First-principles data

Ag2CeBaO4 (No. 12)
functional: DD-r2SCANH with spin-orbit coupling
computed electronic band gap: 3.9 eV

Tl4(HAsO4)2·H2O (No. 5)
functional: HSE06
computed electronic band gap: 3.9 eV